Calculated properties

Q: What does GGA-PBEsol give for Ba3ZrTi2O9 (Amm2) (+0.5% biaxial strain in the (001) plane)?
A: The computed E_g (direct) is 2.172 eV.